Computed values

Task: estimate the r²SCAN+rVV10 result for the strontium bismuth iodide Sr<sub>2</sub>BiI (space group R-3m, #166).
Answer: formation enthalpy -1.5 eV per atom